Calculated properties

- V7Cr in I4/mmm: HSE06 mean density of states in a window of roughly ±0.2 eV centred on EF 1.198 states/eV per atom
- Mg4AgGa5 in P4/mmm, (110) surface, 8.5 Å film: r2SCAN+SOC mean density of states in a window of roughly ±0.2 eV centred on EF 0.368 states/eV per atom
- Zr2NbCN2 in P-3m1, (10-10) face, film thickness 11.1 Å: SOGGA mean density of states in a window of roughly ±0.2 eV centred on EF 0.397 states/eV per atom
- Y5AuSe4 in I4/m, (1 0 0) face, film thickness 9.0 Å: HSE06 mean density of states in a window of roughly ±0.2 eV centred on EF 0.475 states/eV per atom